Simulation summary

compound & space group & system & theory & remark & result \\
\hline
Sn$_{4}$CrSe$_{8}$ & R$\bar{3}$m & - & PBEsol & - & lattice constant a 7.741 Å; lattice constant c 18.49 Å \\
Cu2Ni3Sn2 & Cm & (010) surface, 5.8 Å film & PBEsol & - & density of states within about 0.2 eV of the Fermi level 0.618 states/eV per atom \\
SrMgAg2Zn2 & P-3m1 & (11-20) surface, 4.5 Å film & PBEsol & - & surface energy 0.93 J/m2 \\
Sn$_{3}$Ge$_{4}$C & P3m1 & neutral C vacancy defect, 32-atom host supercell & PBEsol & - & density of states within about 0.4 eV of the Fermi level 0.271 states/eV per atom \\
ZrTiSn2S8 & P2/m & Sb substituting for S (next to 2 Sn and 1 Zr), 1 in 16 & r2SCAN+D3(BJ) & - & substitution energy 1.89 eV \\
GaAl2As3 & Pm & neutral Ga vacancy (site 1 of 2), 24-atom cell, from the pure elements & optB88-vdW & doubtful: it includes the strain energy of another functional's geometry & defect formation energy 3.17 eV \\
ThLi$_{2}$K$_{2}$S$_{4}$ & C2/m & - & PBEsol & - & elastic Debye temperature 250.2 K \\
HfYP$_{2}$ & R$\bar{3}$m & (11$\bar{2}$0) surface, slab thickness = 3.8 Å & WC & - & work function 3.23 eV \\
ZrS$_{2}$ & R$\bar{3}$m & sheet, 1 ML & HSE06+D3 & - & calculated smallest direct gap 2.617 eV; hole mass (harmonic mean over directions) 0.272 m_e \\
Sn$_{2}$ZrS$_{2}$Se$_{4}$ & Cm & sheet, 2 monolayers & r2SCAN+D3(BJ) & - & cleavage energy 0.31 J/m2 \\
Pd3NiGa4 & R3 & Au substituting for Ni, 1 in 4 & LDA & doubtful: it includes the strain energy of another functional's geometry & substitution energy -0.01 eV \\
ZnHg$_{3}$Se$_{2}$Te$_{2}$ & Pm & substitutional S impurity at the Te site (next to 4 Hg), substituted fraction x = 1/8 & PET-MAD-S 1.6 (machine-learned potential) & - & substitution energy -0.33 eV \\